DFT results

PBEsol's harmonic phonons, and in part a learned potential's expansion of a structure that it relaxed and DFT didn't gives hexagonal KBaSb (space group P6<sub>3</sub>/mmc, no. 194) a bandgap shift ΔE<sub>g</sub> due to zero-point motion of -15 meV, an E<sub>g</sub>(300 K) − E<sub>g</sub>(static) of 33 meV and an E<sub>g</sub> temp. coefficient (near 300 K) of 0.165 meV/K.

PBEsol's harmonic phonons, and in part a learned potential's expansion of a structure that it relaxed and DFT didn't gives CdTe a bandgap shift ΔE<sub>g</sub> due to zero-point motion of -32 meV, an E<sub>g</sub>(300 K) − E<sub>g</sub>(static) of -83 meV and an E<sub>g</sub> temp. coefficient (near 300 K) of -0.225 meV/K.

PBEsol's harmonic phonons, and in part a learned potential's expansion of a structure that it relaxed and DFT didn't gives TlMgF<sub>3</sub> fluoroperovskite a bandgap shift ΔE<sub>g</sub> due to zero-point motion of -474 meV, an E<sub>g</sub>(300 K) − E<sub>g</sub>(static) of -682 meV and an E<sub>g</sub> temp. coefficient (near 300 K) of -1.185 meV/K.